First-principles data

compound & system & method & remark & result \\
\hline
non-crystalline In$_2$O$_3$ & In atom (with a share of the trapped electrons; neighbours O at 2.08, 2.09, 2.15 and 2.47 Å; nearest metal In at 2.82 Å; 4.18 Å from the defect) at interstitial H (charge -1; as a hydroxyl; nearest metals In at 2.5 Å, In at 2.6 Å, In at 2.8 Å, In at 2.9 Å and In at 3.3 Å) & HSE06 ΔSCF on r2SCAN geometries & not checked against measurements; a learned potential made the glass; it may ionize in a larger cell; metals trap two of the electrons, and in HSE06 such forms are almost never as stable as charge +1; without the cell's charged background, about 0.2 eV higher per unit of positive charge & ΔE$_B$(In 3d) with respect to the pristine-film In average -0.34 eV \\
pristine Ag(111) & ordered monolayer of the phosphonic acid C10H6F17O3P (R-PO(OH)2 → RPO3* + H2, R = 1H,1H,2H,2H-perfluorodecyl), molecules packed at 2.32 per nm², 1 to a cell & optB88-vdW on rev-vdW-DF2 geometries & not checked against measurements & reaction energy per molecule relative to the uncoated surface and gas-phase molecules (negative = favorable) -1.04 eV \\
diamond(111), with one H on each top C atom, after adsorbing 13.7 H per nm² & reaction 1/2 H2(g) → H(surface), in-plane supercell area: 0.88 nm2 & r2SCAN+rVV10 & this method missed its lab check on metals; a rebuilt layer, which a real surface needn't reach & integral reaction energy at this coverage, averaged from zero coverage 0.13 eV; coverage-averaged reaction energy, 9.1 nm⁻² → this coverage -0.27 eV \\
surface reaction SiH$_3$Cl(ads) → SiH$_2$Cl(ads) + H(ads) on Co/Si-terminated CoSi(100) initially covered with 8.5 Cl adatoms per nm² & periodic surface cell of 1.17 square nanometres & optB88-vdW//rev-vdW-DF2 & the same calculation in rev-vdW-DF2 missed its lab check on clean surfaces' barriers; the surface itself rearranges; an adsorbed state may be short-lived & energy barrier for the surface reaction from the adsorbed initial state 1.19 eV \\